Computed values

## orthorhombic SrPdGe3 (space group Fmm2)
r2SCAN meta-GGA results
density of states N(E) averaged over approximately E_F ± 0.4 eV: 0.323 states/eV per atom